{"formula": "monoclinic barium cobalt chloride (Ba₂CoCl₆)", "sg": "P2₁/c", "xc": "r2SCAN+U+rVV10", "mean Bader atomic volume of barium [Å³]": 25.6, "mean Bader atomic volume of cobalt [Å³]": 10.6, "mean Bader atomic volume of chlorine [Å³]": 28.6}
{"formula": "tetragonal intermetallic SrSc₄Zn₅", "sg": "P4/mmm", "xc": "r2SCAN", "hyperbolic window width [eV]": 0.00, "mean imaginary dielectric constant ε₂ due to interband transitions at wavelengths of 800 to 2500 nm": 24}
{"formula": "orthorhombic hafnium indium antimonide (Hf₆In₅Sb)", "sg": "Cmmm", "xc": "r2SCAN", "ω_p [eV]": 4.46, "RMS Fermi velocity [×10⁵ m/s]": 5.62, "product of resistivity and mean free path [×10⁻¹⁶ Ω m²]": 14.8, "lowest free-carrier plasma energy [eV]": 3.26, "largest principal value of ω_p [eV]": 4.98, "product of resistivity and electron mean free path along the most favourable axis [×10⁻¹⁶ Ω m²]": 11.9}
{"formula": "monoclinic intermetallic Pd₈GaAl₂", "sg": "C2/m", "xc": "r2SCAN", "density of electronic states at ε_F [per eV per atom]": 0.34}
{"formula": "orthorhombic intermetallic Sr₄CaMg₃", "sg": "Pmmm", "xc": "r2SCAN", "stiffness coefficient c44 [GPa]": 2.7, "stiffness coefficient c55 [GPa]": 16.5, "stiffness coefficient c66 [GPa]": 15.4}
{"formula": "tetragonal intermetallic TaNb₁₄In", "sg": "P4/mmm", "xc": "r2SCAN", "formation energy from the elements [eV atom⁻¹]": -0.02}
{"formula": "LaAgAuSi2", "sg": "I-4m2", "xc": "r2SCAN", "n(Au 5d) per atom summed over filled states": 9.6, "occupied Au 5d band centre relative to E_F [eV]": -5.43, "n(Si 3p) per atom summed over filled states": 3.1, "occupied Si 3p band centre relative to E_F [eV]": -3.49}
{"formula": "hexagonal intermetallic LaYAl₆", "sg": "P6̄m2", "xc": "r2SCAN", "volume [A^3/atom]": 21.0}
{"formula": "rhombohedral intermetallic Ni₃PdZn₄", "sg": "R3̄m", "xc": "r2SCAN", "average partial charge on nickel by Bader partitioning [e]": -0.20, "average partial charge on palladium by Bader partitioning [e]": -0.59, "average partial charge on zinc by Bader partitioning [e]": 0.30}
{"formula": "Sr2PtCmO6", "sg": "P21/c", "xc": "r2SCAN", "magnitude of m_s(Pt) with SOC [μB]": 0.11, "magnitude of the Cm spin magnetic moment with spin-orbit coupling [μB]": 5.69, "total spin magnetic moment with spin-orbit coupling [μB per formula unit]": 5.91}
{"formula": "tetragonal magnesium palladium telluride (MgPd₇Te₂)", "sg": "I4/mmm", "xc": "r2SCAN", "absorptive part of the interband relative permittivity at 0.5 eV": 38, "absorptive part of the interband relative permittivity at 0.75 eV": 37, "absorptive part of the interband relative permittivity at 1 eV": 49, "absorptive part of the interband relative permittivity at 1.25 eV": 44, "absorptive part of the interband relative permittivity at 1.5 eV": 34, "absorptive part of the interband relative permittivity at 2 eV": 23}
{"formula": "orthorhombic intermetallic ScPtZn₄", "sg": "Pmma", "xc": "r2SCAN", "formation energy from the elements [eV atom⁻¹]": -0.46}
{"formula": "trigonal palladium indium iridium oxide (PdInIrO₆)", "sg": "P3̄1c", "xc": "r2SCAN", "density of electronic states at ε_F [per eV per atom]": 0.26}
{"formula": "orthorhombic TlUSeS₂", "sg": "Pmmn", "xc": "r2SCAN+rVV10", "mean Bader atomic volume of thallium [Å³]": 29.6, "mean Bader atomic volume of uranium [Å³]": 18.5, "mean Bader atomic volume of selenium [Å³]": 31.9, "mean Bader atomic volume of sulfur [Å³]": 25.5}
{"formula": "hexagonal Sc₄GeC₂S", "sg": "P6̄m2", "xc": "r2SCAN", "distance between the nearest scandium and carbon atoms [Å]": 2.30, "distance between the nearest scandium and sulfur atoms [Å]": 2.64, "distance between the nearest scandium and germanium atoms [Å]": 2.98}
{"formula": "monoclinic rubidium yttrium scandium selenide (Rb₂YScSe₄)", "sg": "P2/m", "xc": "r2SCAN with spin–orbit coupling", "valence-band spin splitting Δ_v [meV]": 0.00, "coefficient α of the SOC-induced valence-band spin splitting [eV Å]": 0.00, "CB spin splitting [meV]": 0.00, "SOC-induced spin-splitting parameter α (conduction band) [eV Å]": 0.00}